Calculated properties

DFT-HSE06 predicts that Zn4S2SeTe [P-4m2, No. 115] has a calculated largest eigenvalue gap in the neighborhood of the Fermi level of 2.000 eV and a calculated occupied-unoccupied gap of 2.000 eV.

DFT-HSE06 gives Si(Ga) in GaO [Immm, No. 71] (1 in 18) a calculated largest eigenvalue gap in the neighborhood of the Fermi level of 3.052 eV and a calculated occupied-unoccupied gap of 0.000 eV.